Calculated properties

At the r²SCAN level, the (100) facet of HfZr2Ti3N6 (C2/m, no. 12) (slab thickness = 14.0 Å) shows a surface formation energy of 2.64 J/m².
At the r²SCAN level, a (001) slab of PdAu (around 12 Å thick, {111} surface in the parent cubic setting, substitutional Pt on the outermost Pd sites) shows an electron work function of 5.54 eV.
At the EAM (force field) level, the (010) facet of TaW2Mo3 (Cmm2, no. 35) (slab thickness = 4.5 Å) shows a surface formation energy of 2.26 J/m².
According to GGA-PBEsol, an As substitutional on S (As_S) in ordered HgS0.5Te0.5 (P-4m2, no. 115) (1-in-8 doping, with -0.5% equibiaxial strain parallel to (001)) has a calculated energy of the lowest unoccupied state relative to the highest occupied state of 0.000 eV.
At the GGA-PBE level, the (010) facet of ordered CuIn0.5Al0.5O2 (C2/m, no. 12) (slab thickness = 7.7 Å) shows an average nearest-neighbor distance ⟨d_NN⟩ of 1.893 angstrom, a film thickness t from the outermost nuclear positions of 6.463 angstrom and a smallest interatomic separation of 1.776 angstrom.
According to HSEsol, a sheet of WSeTe has a calculated band-gap energy of 1.94 eV.
According to GGA-PBEsol, a neutral Si antisite on the Zr site (Si_Zr) (site 1 of 2) in ordered ZrGe0.5Si0.5O4 (I-4, no. 82) (24-atom cell, μ_i = μ_i(pure element)) (remark: doubtful: it includes the strain energy of another functional's geometry) has a defect formation energy of 6.48 eV.
According to GGA-PBE, a neutral Ge vacancy defect (Vac_Ge) (site 12 of 13) in ordered Ge0.8125Si0.1875 (Cm, no. 8) (32-atom simulation cell) has a mean radial shift ⟨Δr⟩ of the defect's first neighbours (negative if inward) of -0.609 angstrom and a largest displacement of a host atom of 2.241 angstrom.